Simulation summary

r2SCAN ΔSCF on HSE06 geometries predicts that the mean line of the regular Ga atoms inside the GaAs in a stack of pseudomorphic AlAs on GaAs(001) (remark: one small model of the interface) has a Ga 2p XPS chemical shift relative to the free GaCl3 molecule (solid referred to the valence band edge of GaAs, molecule to the vacuum level) of -9.43 eV.